When the F<sub>i</sub>–Al<sub>Si</sub> pair in diamond cubic silicon (charge 0, C1 symmetry, local vibrational mode: the only one, an asymmetric Si-F-Al stretch) is calculated with RPBE at r²SCAN's lattice, the harmonic mode frequency ω (64-site supercell, Brillouin zone sampled at one point) is 658 cm⁻¹.
We ran RPBE at r²SCAN's lattice on the O<sub>i</sub>–C<sub>N</sub> pair in beta-silicon nitride (charge +1, Cs symmetry, local vibrational mode: the highest of 2, mainly a stretch of O-C) and found that its harmonic frequency is 1639 cm⁻¹.
We ran PBEsol on the band of the symmetric C-H stretch of CH3 bonded to C (one mode per cell) at the reacting site after the step O-H* + Si(nPr)(OMe)3 → O-Si(nPr)(OMe)2* + MeOH on (101) surface of α-cristobalite SiO<sub>2</sub> with 4.9 Q³ silanols/nm² (A<sub>cell</sub> = 1.6 nm²) (remark: such values missed their lab check in r2SCAN+rVV10; the product may have lower forms) and found that its harmonic vibrational frequency is 2938 cm⁻¹.
When the band of the bend of OH bonded to two Hf (mixed with the Hf-O stretch of OH bonded to two Hf; the 2nd highest in wavenumber of 3 such; one mode per cell) at the reacting site before the step O-HfCl3* + H2O → O-HfCl2(OH)* + HCl (earlier: HfCl4 binds at O-H and loses Cl as HCl) on hydroxylated m-HfO<sub>2</sub>(-111) surface (OH coverage: 2.3 nm⁻² terminal, 2.3 nm⁻² bridging) (A<sub>cell</sub> = 1.3 nm²) is calculated with rev-vdW-DF2 (remark: such values missed their lab check in r2SCAN+rVV10; less sure, as it couples to atoms that were held), the harmonic vibrational frequency is 592 cm⁻¹.
When the H<sub>i</sub>–Ta<sub>Zr</sub> pair in baddeleyite (zirconia) (charge 0, C1 symmetry, local vibrational mode: the highest of 3, mainly a stretch of Ta-H) is calculated with HSE06 at r²SCAN's lattice, the harmonic frequency is 1909 cm⁻¹.
We ran RPBE at r²SCAN's lattice on the N<sub>i</sub> defect in α-alumina [R-3c] (charge 0, C1 symmetry, local vibrational mode: the only one found about its light atoms, mainly a stretch of O-N) (remark: its lab check passed, but had no case like this) and found that its harmonic frequency is 1264 cm⁻¹.
When the H<sub>i</sub>–O<sub>N</sub> pair in α-gallium nitride (charge 0, Cs symmetry, local vibrational mode: the 2nd highest of 4) is calculated with RPBE at r²SCAN's lattice, the harmonic frequency is 1250 cm⁻¹.
We ran r2SCAN on the C<sub>i</sub> defect in wurtzite aluminum nitride [P6<sub>3</sub>mc] (charge +4, C3v symmetry, local vibrational mode: the 2nd highest of 2, mostly of atoms other than the defect's C) and found that its harmonic frequency is 966 cm⁻¹.
When a vacancy of Ga next to interstitial H in InGaZnO4 [P2/m] (Ga and Zn ordered in rows, charge -2, Cs symmetry, local vibrational mode: the 2nd highest of 3, a bend or wag of H across its bond to O) is calculated with r2SCAN, the harmonic frequency is 946 cm⁻¹ and the harmonic frequency ω with an O atom 0.98 Å away from the defect's H labeled as ¹⁸O instead of ¹⁶O is 944 cm⁻¹.